monoclinic YScTa2O8 in P2, +1.6% biaxial strain in the (001) plane, other dimensions held by AM05 (remark: doubtful) => hole effective mass (harmonic mean over directions) 2.173 m_0